transition-state theory on optB88-vdW//r2SCAN+rVV10 (no better than guessing on published processes) predicts that the initial uptake of tricarbonyl(trimethylenemethane)ruthenium after the inhibitor pyridine (100 Pa; a full layer wherever it stays) on bare C54-TiSi2(001) versus amorphous SiO2 with 4.1 OH per nm² (precursor at 10 Pa) (remark: r2SCAN+rVV10 missed its lab check on sticking probabilities; first steps on ideal surfaces, not a film's selectivity; one patch of a glass that a learned potential made; the limits are for a further step that takes 1 s or no time; the reference surface relaxed to a lower form; the slab has a lower form; this approach missed its lab check on selectivity; uptake on TiSi2(001) is rough) has a lower-bound log₁₀ uptake-rate ratio, TiSi$_{2}$(001)/SiO$_{2}$, at 250 °C of -19.1, a lower-bound log₁₀ uptake-rate ratio, TiSi$_{2}$(001)/SiO$_{2}$, at 350 °C of -16.1, a log10(r_TiSi$_{2}$(001)/r_SiO$_{2}$) upper bound (250 °C) of -16.9 and a log10(r_TiSi$_{2}$(001)/r_SiO$_{2}$) upper bound (350 °C) of -12.2.